N12 predicts that TiSiO4 (Cmmm) has a calculated bandgap energy of 1.08 eV.